amorphous SiO2 with 4.1 OH per nm², reaction O-H* + Ru(cymene)(chd) → O-Ru(cymene)(chd·H)* (Ru(cymene)(chd) = (1,3-cyclohexadiene)(p-cymene)ruthenium) at a full inhibitor layer of bis(dimethylamino)dimethylsilane (bound by SiMe2(NMe2)2 + H* → SiC4H12N* + C2H7N; 2.1 per nm²), 1.45 nm² cell; r2SCAN+rVV10 (remark: an unconfirmed saddle; one patch of a glass that a learned potential made; the slab has a lower form); H–C distance between the reacting atoms in the transition state 1.11 Å; Ru–O distance between the reacting atoms in the transition state 3.14 Å; O–H distance between the reacting atoms in the transition state 2.18 Å; Ru–C distance between the reacting atoms in the transition state 2.75 Å
amorphous Si3N4 with 4.3 NH2 and 4.3 NH per nm², reaction N-H* + RuCpEt(CO)2 → N-RuEt(CO)2* + CpH (RuCpEt(CO)2 = dicarbonyl(cyclopentadienyl)(ethyl)ruthenium) at a full inhibitor layer of acetylacetone (enol) (bound by Hacac + NH2* → C5H7O2* + NH3; 3.4 per nm²), less one molecule per cell,, 1.16 nm² cell; r2SCAN+rVV10 (remark: an unconfirmed saddle; one patch of a glass that a learned potential made; the slab has a lower form); H–C distance between the reacting atoms in the transition state 1.35 Å; Ru–N distance between the reacting atoms in the transition state 2.13 Å; N–H distance between the reacting atoms in the transition state 1.41 Å; reacting Ru-C distance at the transition state, shortest of 5 2.45 Å; longest of the 5 reacting Ru–C distances at the transition state 3.91 Å